DFT results

We ran r2SCAN+rVV10 on IrCuAl2 [Cmme] and found that its shear modulus G is 109 GPa and its tensile modulus is 275 GPa.